According to rev-vdW-DF2, the reaction Hf(CH3O)(MeCp)* → Hf(MeCp)* + CH3O* on Si-terminated HfSi(210) (axes b < c < a) has a transition-state Hf–O bond length for the bond being broken of 4.12 Å, a transition-state imaginary-mode wavenumber with immobile slab atoms, sign dropped of 117 1/cm, a net Bader charge on the adsorbate in the activated complex of -0.06 e and a zero-point energy correction to the forward activation energy of -0.02 eV.

At the RPBE level, interstitial C at the coincidence interface of Al3Sc(111) with N-terminated TiN(111) (one solute atom per 0.87 nm², matched at 1:4 surface cells, rotated by 0°, TiN strained by -3.4% and -3.4%) (remark: the same calculation in r2SCAN missed its lab check; an idealized interface, with no sites tried inside the TiN; the conductor would break within itself first) shows a free-surface minus interface segregation energy per solute atom (Rice-Wang, negative = embrittling), with the solute on the Al₃Sc fracture surface of -0.47 eV.

At the r²SCAN+rVV10 level, a free-standing (110) film of 6 cation layers cut from rutile (P42/mnm) TiO2 (2×1 cell, bare, doped with 1 Sr for Ti and 1 O vacancy per 38 Å² cell, dopants in the middle layers) (remark: not checked against measurements) shows a ⟨ECoN⟩ of Sr of 8.8, an average bond length d_avg at the Sr site of 2.616 Å, an avg. Sr partial charge (Bader) of 1.64 e, a shortest Sr–V_O distance of 0.98 Å and an average change in the vectors between bonded atoms far from any dopant of 0.04 Å.

At the transition-state theory with Eckart tunneling on ωB97M-V//ωB97X-D3(BJ) level, the reaction CpIn(g) + CH₃OH(g) → In(CH₃O)(g) + C5H6(g) (remark: this method missed its lab check on rates) shows a log₁₀[k_∞(100 °C)/(cm³ molec⁻¹ s⁻¹)] of -22.5, a log₁₀[k_∞(200 °C)/(cm³ molec⁻¹ s⁻¹)] of -20.6, a log₁₀[k_∞(300 °C)/(cm³ molec⁻¹ s⁻¹)] of -19.3 and a log₁₀[k_∞(400 °C)/(cm³ molec⁻¹ s⁻¹)] of -18.4.

At the transition-state theory on PBEsol with r²SCAN+rVV10's prefactor level, a single Sb adatom at a close-packed step of W(110) (remark: the same calculation in r2SCAN+rVV10 missed its lab check on barriers; the prefactor is assumed, and may be tenfold off) shows a Γ_ex per path for step descent at 25 °C of 2.9e-16 s⁻¹, a Γ_ex per path for step descent at 100 °C of 1.1e-10 s⁻¹, a Γ_ex per path for step descent at 250 °C of 0.00027 s⁻¹ and a Γ_ex per path for step descent at 400 °C of 0.94 s⁻¹.

At the DD-PBE0 on HSE06 geometries level, Ca on Al's site next to Hf on Al's site in α-Al2O3 in R-3c (charge -1, spin 1/2, about C3 symmetry, nucleus: Hf with 6 O at 2.06 to 2.13 Å, part of the defect and with the most spin) shows a Voronoi atomic spin population ρ of 0.624 electrons.

According to DFT-r2SCAN, N on the S site (N_{S}) in ordered ZnSe₀.₂₅S₀.₇₅ in #215 (an ordered alloy) has a Bader charge of the N atom in charge state 0 of -1.36 e and a Bader charge of the N atom in charge state -1 of -1.49 e.

According to r²SCAN-D4/SMD//B3LYP-D4, OH⁻ attack on a MoO₂(OH)-OMoO₂OH cluster representing MoO₃ with Mo–O bond rupture in aqueous medium (3 further explicit waters, etchant at 1 mol/L, hydrolysis) (remark: this method missed its lab check; the change with temperature is unreliable; the metal has fewer neighbors than in many solids, so may react far more easily than its film; the metal may hold too few waters; ωB97M-V's barriers on metals are below measured ones; forms with a further bridge, which can be much lower, were left out) has a per-bond log10 TST rate (rate in s⁻¹) for 1 M etchant at T = 80 °C of 9.4.

At the r²SCAN ΔSCF on r²SCAN+rVV10 geometries level, a Si atom (in SiH; bonded to H, and to 3 Pd of the surface; one of 2 alike) of reacted Si2H6 (split into 2 × SiH (on Pd) and 4 × H (on Pd)) on clean Pd(111) (coverage 0.95 per nm²) (remark: not checked against measurements; other products may be lower) shows a work-function-corrected Si 2p3/2 BE shift (adsorbate-free surface Φ added) relative to Si bonded to 3 H and Si in gas-phase Si₂H₆ of -1.76 eV, a ΔBE_initial(Si 2p3/2) vs Si bonded to 3 H and Si in gas-phase Si₂H₆ (adsorbate-free surface WF added) of 1.80 eV and a screening contribution to the Si 2p3/2 binding energy shift with respect to Si bound to 3 H and Si in gaseous Si₂H₆ (adsorbate-free surface work function added) of -3.56 eV.

At the r²SCAN+rVV10 level, Zr_1 on Ta(110) (remark: this method missed its lab check on metal adatoms) shows an atomic adsorption energy with respect to the isolated atom (negative means binding) of -5.696 eV.

According to PBEsol on HSE06 geometries, Fe on the Hf site (Fe_{Hf}) in hafnon (hafnium silicate) (charge -1, spin 5/2, about D2d symmetry, nucleus: O with 1 Si at 1.62 Å, 1 Fe at 2.07 Å and 1 Hf at 2.23 Å, 2.07 Å from the atom with the most spin, mean of 4 alike) has a ¹⁷O hyperfine coupling (A_xx + A_yy + A_zz)/3 of -15.2 MHz, an anisotropic ¹⁷O hyperfine coupling constant b (A∥ = a + 2b) of -2.23 MHz and a Voronoi atomic spin population ρ of 0.101 electrons.

According to transition-state theory on rev-vdW-DF2//r²SCAN+rVV10, the etch step (*C)Si(OH)3 + H2O(g) → *CH + Si(OH)4(g) (H2O breaking the last Si-C back bond; once the site has reacted with 2 H2O) on 4H-SiC(0001), with one H on each top Si atom (0.98 nm² cell) (remark: r2SCAN+rVV10 missed its lab check on barriers; on the hexagonally stacked one of this polytype's two terraces) has a common logarithm of the rate in s⁻¹ per empty site for crossing the barrier from the gas at 1 Torr and 25 °C of -15.6, a common logarithm of the rate in s⁻¹ per empty site for crossing the barrier from the gas at 1 Torr and 250 °C of -8.0, a common logarithm of the rate in s⁻¹ per empty site for crossing the barrier from the gas at 1 Torr and 600 °C of -3.9, a base-10 logarithm of the first-order rate constant in s⁻¹ for reaction of the adsorbed reactant at 25 °C of -13.1, a base-10 logarithm of the first-order rate constant in s⁻¹ for reaction of the adsorbed reactant at 250 °C of -2.2 and a base-10 logarithm of the first-order rate constant in s⁻¹ for reaction of the adsorbed reactant at 600 °C of 3.6.

According to DFT-r2SCAN, Br trapped at a vacancy of Ni in Ni2Al3 in P-3m1 (Br next to 7 Al) (remark: not checked against measurements; the lowest interstitial has a host atom off its site, which may take a high barrier to reach) has an interstitial Br–vacancy binding energy without zero-point correction (positive = attractive) of 1.51 eV and an E_b of interstitial Br to the vacancy (with ZPE, E_b > 0 for attraction) of 1.51 eV.

According to optB88-vdW//rev-vdW-DF2, WOF(ads) → WF(ads) + O(ads) on WSi₂(112) (tetragonal, Si termination, F precoverage 9.6 nm⁻²) (1.24 nm² cell) (remark: the same calculation in rev-vdW-DF2 missed its lab check on clean surfaces' barriers; the surface itself rearranges; the barrier may be too high, as the path starts above the reactants' lowest state; may include a further rebuilding of the surface) has a reverse barrier referenced to the products adsorbed separately of 1.42 eV.

According to binary-encounter-Bethe (BEB) theory on Hartree-Fock orbitals with an ωB97M-V threshold, gaseous CdMe (name: methylcadmium) (remark: this method missed its lab check) has a peak total electron-impact ionisation cross-section of 7.88 Å².

At the r²SCAN with HSE06 band edges level, N at an interstitial site (Nᵢ) in orthorhombic PZO (in the growth that favours it most, with chemical potentials relative to the elements of -1.03 eV for N) (remark: a lower state may be missing; not checked against measurements) shows a formation energy E_f of the defect with charge +4 for a Fermi level at the top of the valence band of 0.18 eV, a formation energy E_f of the defect with charge +3 for a Fermi level at the top of the valence band of 0.73 eV, a formation energy E_f of the defect with charge +2 for a Fermi level at the top of the valence band of 2.03 eV, a formation energy E_f of the defect with charge +1 for a Fermi level at the top of the valence band of 3.49 eV, a formation energy E_f of the defect with charge 0 for a Fermi level at the top of the valence band of 4.45 eV and a formation energy E_f of the defect with charge -1 for a Fermi level at the top of the valence band of 6.16 eV.